Calculated properties

Al2BAs2Sb (space group Imm2); r²SCAN; enthalpy of formation -0.23 eV atom⁻¹